Relaxed structures from a DFT study of one triplet O2 molecule in amorphous Y2O3

They can include metastable forms, forms that only their symmetry keeps from distorting, and reference structures, such as a clean host or a free molecule. Many lattices were held, and may come from another functional. Learned potentials proposed many of the starting structures, and made any amorphous part.

A cell of the film (63 O and 42 Y atoms), relaxed in r2SCAN+rVV10:
105
Lattice="11.6058 -0.071 -0.1153 -0.0698 11.7476 0.0188 -0.1129 0.0181 11.4918" pbc="T T T"
O 4.959 6.899 0.034
O 4.021 0.715 0.11
O 7.695 8.883 0.149
O 1.251 11.369 0.068
O 4.17 9.502 0.153
O 1.59 2.558 0.287
O 7.587 2.81 0.316
Y 0.133 4.35 0.39
Y 9.094 7.147 0.352
O 10.04 11.448 0.363
O 7.166 -0.035 0.528
Y 2.867 7.682 0.505
Y 11.453 9.834 0.9
Y 8.957 1.329 1.296
Y 3.477 4.335 1.537
O 10.147 5.336 1.483
Y 5.117 10.997 1.541
Y 2.128 0.872 1.688
Y 7.779 4.474 1.826
O 1.405 8.583 1.883
Y 5.736 7.113 2.087
O 10.104 8.413 2.121
O 5.604 4.679 2.241
O 3.536 6.573 2.239
O 7.837 6.767 2.239
O 1.29 4.833 2.336
Y 8.287 9.692 2.419
O 6.06 9.239 2.522
Y 0.03 6.752 2.733
O 3.295 2.55 2.852
O 8.406 2.645 2.95
O 0.477 11.238 2.895
O 3.315 11.259 2.881
O 9.022 11.668 3.213
O 11.285 2.452 3.309
O 5.97 0.036 3.531
Y 1.839 9.764 3.829
Y 1.593 3.409 4.086
Y 11.027 0.556 4.303
Y 9.787 3.731 4.338
O 7.783 4.712 4.288
O 5.694 6.722 4.445
Y 8.301 6.827 4.429
Y 3.379 6.923 4.377
O 1.271 7.547 4.359
Y 4.101 0.942 4.471
Y 7.611 1.127 4.473
Y 5.599 4.39 4.508
O 10.458 6.099 4.574
O 3.74 9.051 4.641
O 8.032 9.079 4.559
Y 5.798 9.815 4.668
O 3.222 4.757 4.817
O 1.931 1.339 4.996
O 5.763 2.302 5.337
O 9.408 1.956 5.461
O 0.793 3.739 6.239
Y 0.065 7.525 6.152
O 1.299 9.593 6.193
O 4.407 11.305 6.162
O 7.628 11.479 6.375
O 11.273 0.324 6.547
O 7.998 7.021 6.573
O 5.14 4.747 6.728
O 3.485 7.092 6.67
O 5.867 9.04 6.683
Y 2.761 5.024 6.947
Y 5.846 6.827 6.887
Y 8.28 9.119 6.898
Y 3.424 9.287 6.922
Y 1.455 1.701 7.102
O 10.443 8.672 7.381
Y 9.214 0.999 7.511
Y 5.384 2.773 7.546
O 0.764 6.198 7.73
O 3.204 3.077 7.856
Y 5.909 11.169 7.902
Y 11.18 4.217 8.008
Y 0.183 10.415 8.026
O 9.393 3.06 8.161
O 1.71 0.326 8.857
O 7.327 9.607 8.859
O 4.405 9.856 8.88
O 4.73 1.111 8.953
O 5.722 6.841 8.996
O 0.708 2.794 9.107
O 10.18 11.457 9.058
O 7.522 0.654 9.198
O 6.511 3.462 9.268
O 1.528 9.091 9.406
Y 0.156 7.301 9.681
O 10.475 5.262 9.887
Y 2.879 2.332 9.992
Y 8.636 3.771 10.093
Y 5.743 8.595 10.223
Y 2.897 10.776 10.2
Y 11.462 1.03 10.397
Y 5.647 5.222 10.354
Y 8.452 10.671 10.39
Y 6.068 1.58 10.675
O 10.462 8.479 10.794
O 4.097 3.788 11.017
O 7.645 5.5 11.18
O 1.317 6.237 11.211
O 10.164 2.584 11.317
